Calculated properties

## zinc-blende ZnSe [F-43m], interstitial As
r2SCAN results
remark: the spin is unsure; a lower state may be missing; the guest may have taken a host atom's site
unpaired electrons (charge +3): 0.0

## bare, unpassivated (0001) surface of the α polymorph of Al2O3, C atom (bonded to H and 2 C; one of 3 alike) of intact adsorbed pyridine, coverage 0.73 per nm²
r2SCAN ΔSCF on r2SCAN+rVV10 geometries results
remark: not checked against measurements; less sure, as electrons probably drifted into a level that the hole pulls down
core-level C 1s binding-energy shift (relative to C bonded to H and 2 C in gaseous pyridine, 1.39 and 1.39 Å from its heavy neighbours): 0.65 eV
final-state (screening) part of the C 1s shift (relative to C bonded to H and 2 C in gaseous pyridine, 1.39 and 1.39 Å from its heavy neighbours): -0.86 eV

## orthorhombic Hf0.5Zr0.5O2 between W(001) electrodes with 6.0 more O per nm², O atom (bonded to 1 Hf at 2.09 Å and 2 W at 2.09 to 2.14 Å; 1.4 Å outside the electrode's outer plane that the polarization points away from) in a stack
LAK ΔSCF on r2SCAN geometries results
remark: atoms' shifts narrowly missed their lab check; one small model of the interface; the stack has a lower, rebuilt form; the oxide's binding energies are probably too high
core-level O 1s binding energy (from the Fermi level, calibrated to one measured line): 530.22 eV

## CH3N(CH2)CH2C(CH3)(O)O adsorbed on the Cu (111) facet
optB88-vdW//rev-vdW-DF2 results
remark: the same calculation in rev-vdW-DF2 missed its lab check
formation energy (against CH4(g), NH3(g), H2O(g) and H2(g)): 5.38 eV

## non-crystalline In–Ga–Zn oxide with [In]:[Ga]:[Zn] = 5:1:6, O atom (bonded to 1 Ga and 2 Zn; 3.14 Å from the defect) at interstitial H (charge -1; as H on metal; nearest metals Zn at 1.7 Å, In at 2.0 Å, In at 2.8 Å, In at 3.0 Å and Zn at 3.1 Å)
LAK on r2SCAN geometries results
remark: such values missed their lab check; a learned potential made the glass; usually not the lowest form at this charge
quadrupole coupling C_Q of ¹⁷O: 3.71 MHz

## vacancy of Sn beside a vacancy of S in free-standing monolayer 1T-SnS2
rev-vdW-DF2 results
remark: such values missed their lab check
transition level above valence band (+2/0): 0.53 eV
transition level below conduction band (+2/0): 0.96 eV
transition level relative to the vacuum level (+2/0): -6.42 eV

## breakup of the free negative ion RuH4⁻ into RuH3 and H⁻ fragments
ωB97M-V//ωB97X-D3(BJ) results
remark: not checked against measurements
dissociation energy at 0 K: 2.96 eV

## phosphorus-doped oxide (PSG) with 1 P per 8 Si (Si32P4O74 cell), one triplet O2 molecule, at one cell's bottleneck, in a ring of 6 Si, 1 P and 7 O atoms, centred 1.99 Å from the nearest atom of the undisturbed glass, closest contact O to O 2.48 Å, at the transition state
r2SCAN+rVV10 results
remark: the glass is a bond-switching model; the search can miss sites where the gas takes an electron or reacts
harmonic wavenumber of the guest with the glass held still (highest mode): 1620 cm-1
harmonic wavenumber of the guest with the glass held still (2nd highest mode): 280 cm-1
harmonic wavenumber of the guest with the glass held still (3rd highest mode): 270 cm-1
harmonic wavenumber of the guest with the glass held still (4th highest mode): 170 cm-1
harmonic wavenumber of the guest with the glass held still (5th highest mode): 140 cm-1

## interstitial oxygen in amorphous InGaZnO4, charge 0, as a peroxide ion, with O bonded to Ga at 1.95 Å, Ga at 2.16 Å, and O bonded to Zn at 1.99 Å, Ga at 2.03 Å
r2SCAN results
remark: a learned potential made the glass
O-O bond length: 1.481 Å
highest harmonic wavenumber of the defect's atoms, with the host held: 880 cm-1
mean Bader charge of that O: -0.71 e

## Cl-doped amorphous In-Zn-O (one Cl_O, In:Zn = 1:2)
DD-PBE0 results
remark: a learned potential made the glass; not checked against measurements; the sites that gave a value needn't be typical
standard deviation over sites of the reaction energy of filling the O vacancy (from ½Cl2, charge 0 when empty and +1 when filled, Fermi level at the conduction band minimum): 0.45 eV
standard deviation over sites of the reaction energy of filling the O vacancy (from ½Cl2, charge +2 when empty and +1 when filled, Fermi level at the conduction band minimum): 0.63 eV

## aqueous [Sb(HO2)2(OH)4]⁻, octahedral, singlet, ligand bound by 2 O, protonated at O ×2; ligand, in any protonation state: peroxide
B3LYP-D4/C-PCM with no outer waters results
highest harmonic wavenumber: 3780 cm-1

## hydroxylated monoclinic ZrO2 (-111) surface with a bridging OH density of 4.5 nm⁻², reaction C2H3O2* + H2O → AcOH + OH* at a full inhibitor layer of acetic acid (bound by AcOH + OH* → C2H3O2* + H2O; 4.5 per nm²), 1.33 nm² cell
r2SCAN+rVV10 results
remark: this method missed its lab check on layers' densities and losses; a higher saddle may lie on the way; the saddle may be that of another motion
activation barrier (from the adsorbed state): 1.40 eV
transition-state energy (relative to the separated reactants): 0.17 eV